Simulation summary

Within HSE06-D3(BJ)//r2SCAN+rVV10, the reaction O-H* + Mn(EtCp)2 → O-Mn(EtCp)* + EtCpH (Mn(EtCp)2 = bis(ethylcyclopentadienyl)manganese) on methylated amorphous SiO₂ as a model for SiOCH, with 2.8 Si–CH₃ nm⁻² and 1.4 OH nm⁻² (simulation cell cross-section 1.45 nm²) (remark: r2SCAN+rVV10 missed its lab check on barriers; one patch of a glass that a learned potential made; the gas's spin state is unsure; the slab may have a lower form) is found to have an energy of the transition state with respect to the separated reactants of -0.82 eV. The reaction [C5H7O2]* + HfCp2Me2 → Me* + [C5H7O2]Hf(C5H5)2Me* (HfCp2Me2 = bis(cyclopentadienyl)dimethylhafnium) at a full inhibitor layer of acetylacetone (enol) (bound by Hacac → C5H7O2* + ½ H2; 2.5 per nm²) on bare Ru(0001) (1.57 nm² cell, gas at 10 Pa) was studied in transition-state theory on optB88-vdW//r2SCAN+rVV10 (remark: not checked against measurements; other bonds change too; with estimated vibrations), where its log10(r_net / s⁻¹) per site at 150 °C, competing reactions neglected equals -0.3, its log10(r_net / s⁻¹) per site at 250 °C, competing reactions neglected equals -0.9 and its log10(r_net / s⁻¹) per site at 350 °C, competing reactions neglected equals -2.1. Within rev-vdW-DF2//r2SCAN+rVV10, the reaction HfCl4 → HfCl3* + Cl* at a full inhibitor layer of 1-octanethiol (bound by OctSH → C8H17S* + ½ H2; 6.1 per nm²) on clean W(110) (simulation cell cross-section 1.48 nm²) (remark: not checked against measurements) is found to have a reaction energy from the separated reactants to the adsorbed products of 2.83 eV. The reaction [C4H9S]* + SiH3(NSi2H6) → NSi2H6* + [C4H9S]SiH3 at a full inhibitor layer of butanethiol (bound by BuSH → C4H9S* + ½ H2; 6.1 per nm²) on clean Cu(111) (1.48 nm² supercell, gas pressure 10 Pa) was studied in transition-state theory on rev-vdW-DF2//r2SCAN+rVV10 (remark: not checked against measurements; a surface atom is drawn up, over an unknown barrier; from a constrained structure, not a true saddle; the final products' energy is unknown; with estimated vibrations), where its log10(r_net / s⁻¹) per site at 150 °C, competing reactions neglected equals -57.8, its log10(r_net / s⁻¹) per site at 250 °C, competing reactions neglected equals -47.2 and its log10(r_net / s⁻¹) per site at 350 °C, competing reactions neglected equals -39.9.